When polar o-Hf0.5Zr0.5O2 with 6.25% of the cations replaced by Gd and 1.56% of the O sites left vacant as compensation (ε_biax = -1%, (001) film, one Hf15Zr15Gd2O63 SQS, monodomain, axes: 1 long, 3 along P (P = 0 in fluorite)) is calculated with DFT-PBEsol (remark: not checked against measurements), the elastic tensor component C44 is 82 GPa, the elastic tensor component C55 is 81 GPa and the elastic tensor component C66 is 119 GPa. We ran DFT-PBEsol on Ga- and V-codoped o-Hf0.5Zr0.5O2 (Pca2₁), Ga at 9.38% and V at 9.38% of the cation sublattice (zero stress, single Hf13Zr13Ga3V3O64 SQS, single domain, axis 1 ∥ long axis, axis 3 ∥ P (fluorite reference)) (remark: not checked against measurements) and found that its elastic tensor component C44 is 67 GPa, its elastic tensor component C55 is 39 GPa and its elastic tensor component C66 is 77 GPa. We ran DFT (r2SCAN) on polar orthorhombic (Pca21) HfO2 with uncompensated vacancies on 1.56% of the O sites (stress-free, Hf32O63 cell, single domain, axis 1 the long one and 3 along the polarization as counted from fluorite) (remark: not checked against measurements) and found that its elastic tensor component C44 is 97 GPa, its elastic tensor component C55 is 94 GPa and its elastic tensor component C66 is 137 GPa. When polar orthorhombic (Pca21) HfO2 with Si on 6.25% of the cation sites (ε_biax = -3%, (001) film, one Hf30Si2O64 SQS, monodomain, axes: 1 long, 3 along P (P = 0 in fluorite)) is calculated with DFT-PBEsol (remark: not checked against measurements), the elastic tensor component C44 is 91 GPa, the elastic tensor component C55 is 100 GPa and the elastic tensor component C66 is 143 GPa. We ran DFT (LDA) on polar o-Hf0.5Zr0.5O2 with 3.12% of the cations replaced by Ca and 1.56% of the O sites left vacant as compensation (ε_biax = +3%, (111) film, one Zr16Hf15CaO63 SQS, monodomain, axes: 1 long, 3 along P (P = 0 in fluorite)) (remark: not checked against measurements) and found that its elastic tensor component C44 is 72 GPa, its elastic tensor component C55 is 56 GPa and its elastic tensor component C66 is 91 GPa. We ran r²SCAN+rVV10 on Pca2₁ Hf0.5Zr0.5O2 (ε_biax = +2%, (001) film, one Hf16Zr16O64 SQS, monodomain, axes: 1 long, 3 along P (P = 0 in fluorite)) (remark: not checked against measurements) and found that its elastic tensor component C44 is 88 GPa, its elastic tensor component C55 is 76 GPa and its elastic tensor component C66 is 110 GPa. When Ce-doped o-ZrO2 (Pca2₁) at 12.5% cation substitution with clustered dopants (zero stress, Zr28Ce4O64 supercell, single domain, axis 1 ∥ long axis, axis 3 ∥ P (fluorite reference)) is calculated with DFT-PBEsol (remark: not checked against measurements), the elastic tensor component C44 is 76 GPa, the elastic tensor component C55 is 73 GPa and the elastic tensor component C66 is 105 GPa. When polar o-ZrO2 with 3.12% of the cations replaced by Ba and 1.56% of the O sites left vacant as compensation (ε_biax = -3%, (111) film, one Zr31BaO63 SQS, monodomain, axes: 1 long, 3 along P (P = 0 in fluorite)) is calculated with DFT-PBEsol (remark: not checked against measurements), the elastic tensor component C44 is 81 GPa, the elastic tensor component C55 is 88 GPa and the elastic tensor component C66 is 117 GPa. We ran DFT (LDA) on polar o-phase HfO2 with Zr on 50% of cation sites, the dopants occupying neighbouring cation planes one after another, perpendicular to the Pca2_1 c axis (zero stress, Hf16Zr16O64 supercell, single domain, axis 1 ∥ long axis, axis 3 ∥ P (fluorite reference)) (remark: not checked against measurements) and found that its elastic tensor component C44 is 92 GPa, its elastic tensor component C55 is 98 GPa and its elastic tensor component C66 is 138 GPa. When polar o-HfO2 with 6.25% of the cations replaced by Gd and 1.56% of the O sites left vacant as compensation (ε_biax = -2%, (111) film, one Hf30Gd2O63 SQS, monodomain, axes: 1 long, 3 along P (P = 0 in fluorite)) is calculated with DFT (LDA) (remark: not checked against measurements), the elastic tensor component C44 is 91 GPa, the elastic tensor component C55 is 93 GPa and the elastic tensor component C66 is 133 GPa. When polar o-HfO2 with 9.38% of the cations replaced by Mn and 4.69% of the O sites left vacant as compensation (zero stress, single Hf29Mn3O61 SQS, single domain, axis 1 ∥ long axis, axis 3 ∥ P (fluorite reference)) is calculated with DFT (r2SCAN) (remark: not checked against measurements; the polar phase is strongly distorted), the elastic tensor component C44 is 67 GPa, the elastic tensor component C55 is 43 GPa and the elastic tensor component C66 is 65 GPa. When polar orthorhombic (Pca21) Hf0.5Zr0.5O2 with Y on 12.5% of the cation sites and Nb on 12.5% of the cation sites (stress-free, one quasi-random Hf12Zr12Y4Nb4O64 cell, single domain, axis 1 the long one and 3 along the polarization as counted from fluorite) is calculated with DFT-PBEsol (remark: not checked against measurements), the elastic tensor component C44 is 80 GPa, the elastic tensor component C55 is 78 GPa and the elastic tensor component C66 is 116 GPa. When polar orthorhombic (Pca21) HfO2 with N on 1.56% of the anion sites and F on 1.56% of the anion sites (zero stress, Hf32O62NF supercell, single domain, axis 1 ∥ long axis, axis 3 ∥ P (fluorite reference)) is calculated with r²SCAN+rVV10 (remark: not checked against measurements), the elastic tensor component C44 is 97 GPa, the elastic tensor component C55 is 98 GPa and the elastic tensor component C66 is 139 GPa. When polar orthorhombic (space group No. 29) HfO2 co-substituted with Y (6.25% of cation sites) and Sc (6.25% of cation sites) plus compensating O-site vacancies (3.12% of O sites) (zero stress, single Hf28Y2Sc2O62 SQS, single domain, axis 1 ∥ long axis, axis 3 ∥ P (fluorite reference)) is calculated with DFT (LDA) (remark: not checked against measurements), the elastic tensor component C44 is 81 GPa, the elastic tensor component C55 is 80 GPa and the elastic tensor component C66 is 113 GPa. We ran r²SCAN+rVV10 on Hf0.5Zr0.5O2, polar orthorhombic Pca21 structure, O sublattice 3.12% vacant with no charge compensation (ε_biax = -2%, (111) film, one Hf16Zr16O62 SQS, monodomain, axes: 1 long, 3 along P (P = 0 in fluorite)) (remark: not checked against measurements) and found that its elastic tensor component C44 is 96 GPa, its elastic tensor component C55 is 105 GPa and its elastic tensor component C66 is 143 GPa. When polar orthorhombic (Pca21) ZrO2 with Sr on 3.12% of the cation sites and compensating vacancies on 1.56% of the O sites ((111) film at -1% biaxial strain, one quasi-random Zr31SrO63 cell, single domain, axis 1 the long one and 3 along the polarization as counted from fluorite) is calculated with DFT-PBEsol (remark: not checked against measurements), the elastic tensor component C44 is 80 GPa, the elastic tensor component C55 is 81 GPa and the elastic tensor component C66 is 112 GPa. We ran hybrid DFT (HSE06) on polar orthorhombic (space group No. 29) Hf0.5Zr0.5O2 co-substituted with Al (6.25% of cation sites) and Ga (6.25% of cation sites) plus compensating O-site vacancies (3.12% of O sites) (zero stress, single Hf14Zr14Al2Ga2O62 SQS, single domain, axis 1 ∥ long axis, axis 3 ∥ P (fluorite reference)) (remark: not checked against measurements; the polar phase is strongly distorted) and found that its elastic tensor component C44 is 68 GPa, its elastic tensor component C55 is 44 GPa and its elastic tensor component C66 is 77 GPa. We ran DFT (r2SCAN) on polar orthorhombic (Pca21) ZrO2 with Ge on 6.25% of the cation sites (stress-free, one quasi-random Zr30Ge2O64 cell, single domain, axis 1 the long one and 3 along the polarization as counted from fluorite) (remark: not checked against measurements) and found that its elastic tensor component C44 is 76 GPa, its elastic tensor component C55 is 52 GPa and its elastic tensor component C66 is 92 GPa. When polar orthorhombic (Pca21) Hf0.5Zr0.5O2 with Ge on 6.25% of the cation sites (ε_biax = +2%, (001) film, one Hf15Zr15Ge2O64 SQS, monodomain, axes: 1 long, 3 along P (P = 0 in fluorite)) is calculated with DFT-PBEsol (remark: not checked against measurements), the elastic tensor component C44 is 75 GPa, the elastic tensor component C55 is 29 GPa and the elastic tensor component C66 is 75 GPa. When polar o-Hf0.5Zr0.5O2 with 12.5% of the cations replaced by La and 3.12% of the O sites left vacant as compensation (ε_biax = +2%, (001) film, one Hf14Zr14La4O62 SQS, monodomain, axes: 1 long, 3 along P (P = 0 in fluorite)) is calculated with DFT (LDA) (remark: not checked against measurements; the polar phase is strongly distorted), the elastic tensor component C44 is 70 GPa, the elastic tensor component C55 is 49 GPa and the elastic tensor component C66 is 66 GPa. We ran DFT (LDA) on polar orthorhombic (space group No. 29) Hf0.5Zr0.5O2 co-substituted with Y (3.12% of cation sites) and Ga (3.12% of cation sites) plus compensating O-site vacancies (1.56% of O sites) (zero stress, single Hf15Zr15YGaO63 SQS, single domain, axis 1 ∥ long axis, axis 3 ∥ P (fluorite reference)) (remark: not checked against measurements) and found that its elastic tensor component C44 is 78 GPa, its elastic tensor component C55 is 81 GPa and its elastic tensor component C66 is 120 GPa. We ran r²SCAN+rVV10 on polar o-Hf0.5Zr0.5O2 with 6.25% of the cations replaced by Sr and 3.12% of the O sites left vacant as compensation (ε_biax = -2%, (111) film, one Hf15Zr15Sr2O62 SQS, monodomain, axes: 1 long, 3 along P (P = 0 in fluorite)) (remark: not checked against measurements) and found that its elastic tensor component C44 is 82 GPa, its elastic tensor component C55 is 78 GPa and its elastic tensor component C66 is 98 GPa. We ran DFT (r2SCAN) on Y- and Mo-codoped o-ZrO2 (Pca2₁), Y at 12.5% and Mo at 6.25% of the cation sublattice (zero stress, single Zr26Y4Mo2O64 SQS, single domain, axis 1 ∥ long axis, axis 3 ∥ P (fluorite reference)) (remark: not checked against measurements) and found that its elastic tensor component C44 is 75 GPa, its elastic tensor component C55 is 60 GPa and its elastic tensor component C66 is 97 GPa. When polar orthorhombic (Pca21) HfO2 with Ga on 18.8% of the cation sites and compensating vacancies on 4.69% of the O sites (stress-free, one quasi-random Hf26Ga6O61 cell, single domain, axis 1 the long one and 3 along the polarization as counted from fluorite) is calculated with hybrid DFT (HSE06) (remark: not checked against measurements), the elastic tensor component C44 is 79 GPa, the elastic tensor component C55 is 49 GPa and the elastic tensor component C66 is 90 GPa. When the ferroelectric orthorhombic phase of HfO2 with 12.5% Ce on cation sites, the dopants filling neighbouring cation layers perpendicular to [010] one after another (zero stress, Hf28Ce4O64 supercell, single domain, axis 1 ∥ long axis, axis 3 ∥ P (fluorite reference)) is calculated with DFT-PBEsol (remark: not checked against measurements), the elastic tensor component C44 is 82 GPa, the elastic tensor component C55 is 82 GPa and the elastic tensor component C66 is 115 GPa. We ran DFT-PBEsol on Al- and Ta-codoped o-HfO2 (Pca2₁), Al at 3.12% and Ta at 3.12% of the cation sublattice (zero stress, single Hf30AlTaO64 SQS, single domain, axis 1 ∥ long axis, axis 3 ∥ P (fluorite reference)) (remark: not checked against measurements) and found that its elastic tensor component C44 is 88 GPa, its elastic tensor component C55 is 87 GPa and its elastic tensor component C66 is 126 GPa. When polar o-Hf0.5Zr0.5O2 with 3.12% of the cations replaced by Mn and 1.56% of the O sites left vacant as compensation (zero stress, single Zr16Hf15MnO63 SQS, single domain, axis 1 ∥ long axis, axis 3 ∥ P (fluorite reference)) is calculated with DFT-PBEsol (remark: not checked against measurements), the elastic tensor component C44 is 79 GPa, the elastic tensor component C55 is 80 GPa and the elastic tensor component C66 is 116 GPa. We ran DFT-PBEsol on polar orthorhombic (Pca21) Hf0.5Zr0.5O2 with Al on 12.5% of the cation sites, Si on 6.25% of the cation sites and compensating vacancies on 3.12% of the O sites (stress-free, one quasi-random Hf13Zr13Al4Si2O62 cell, single domain, axis 1 the long one and 3 along the polarization as counted from fluorite) (remark: not checked against measurements) and found that its elastic tensor component C44 is 50 GPa, its elastic tensor component C55 is 18 GPa and its elastic tensor component C66 is 83 GPa. We ran DFT (LDA) on polar o-HfO2 with 12.5% of the cations replaced by Al and 3.12% of the O sites left vacant as compensation (ε_biax = 0%, (111) film, one Hf28Al4O62 SQS, monodomain, axes: 1 long, 3 along P (P = 0 in fluorite)) (remark: not checked against measurements; a more distorted form of the stress-free polar phase is lower) and found that its elastic tensor component C44 is 84 GPa, its elastic tensor component C55 is 61 GPa and its elastic tensor component C66 is 109 GPa. When polar orthorhombic (Pca21) ZrO2 with Ti on 6.25% of the cation sites ((111) film at -3% biaxial strain, one quasi-random Zr30Ti2O64 cell, single domain, axis 1 the long one and 3 along the polarization as counted from fluorite) is calculated with DFT-PBEsol (remark: not checked against measurements), the elastic tensor component C44 is 82 GPa, the elastic tensor component C55 is 94 GPa and the elastic tensor component C66 is 131 GPa. When polar orthorhombic (Pca21) Hf0.5Zr0.5O2 with Ce on 6.25% of the cation sites (ε_biax = +1%, (111) film, one Hf15Zr15Ce2O64 SQS, monodomain, axes: 1 long, 3 along P (P = 0 in fluorite)) is calculated with DFT (LDA) (remark: not checked against measurements), the elastic tensor component C44 is 85 GPa, the elastic tensor component C55 is 84 GPa and the elastic tensor component C66 is 122 GPa. When polar orthorhombic (Pca21) HfO2 with Ti on 6.25% of the cation sites (ε_biax = 0%, (001) film, one Hf30Ti2O64 SQS, monodomain, axes: 1 long, 3 along P (P = 0 in fluorite)) is calculated with DFT (r2SCAN) (remark: not checked against measurements), the elastic tensor component C44 is 93 GPa, the elastic tensor component C55 is 81 GPa and the elastic tensor component C66 is 130 GPa.